Calculated properties

Compound & Space group & Case & Theory & Average volume per atom [Å3/atom] \\
\hline
ZnGa14GeN16 & P-4m2 & - & r2SCANh & 11.3 \\
Ca$_{16}$HgSn$_{15}$O$_{48}$ & R3 & - & B3LYP & 13.8 \\
Cu$_{15}$Al$_{16}$S$_{32}$ & P-4 & NM calculation & DFT (r2SCAN) & 18.6 \\
NaAuIn3Pb & Cmcm & - & DFT (r2SCAN) & 25.6 \\